Crystal; Case; Method; Remark; Nuclear quadrupole coupling constant C_Q of ⁷¹Ga [MHz]
low-density a-InGaZnO4 (ρ = 5.24 g/cm³); Ga atom (bonded to 4 O at 1.81 to 1.99 Å), defect-free, melt-quenched sample 6; LAK on r²SCAN geometries; "such values missed their lab check; a learned potential made the glass"; 24.8